DFT results

With hybrid DFT (HSE06), we obtain for the Mg–Ca complex (Mg_Ga–Ca_Ga) in α-GaN (charge 0, spin 1, about C1 symmetry) a total net spin on calcium atoms of 0.09 electrons, a total net spin on gallium atoms of -0.04 electrons, a total net spin on magnesium atoms of 0.00 electrons and a total net spin on nitrogen atoms of 1.95 electrons.